First-principles data

With PBEsol, we obtain for monoclinic Na₂Li₂PtO₄ (No. 8) (remark: doubtful: the cell and its end members may not have kept one structure) a formation energy referenced to the I4/m phases of Li₄PtO₄ and Na₄PtO₄ of 46.18 meV/atom.